When Sr2RhH5 (P4/nmm) is calculated with r2SCAN, the density is 4.27 g/cm³, the energy above competing phases is -15 meV/atom and the cohesive energy is 3.26 eV/atom. Experimentally, Sr2RhH5 (fluorite-type metal lattice, Fm-3m) has a density of 4.2 g/cm³.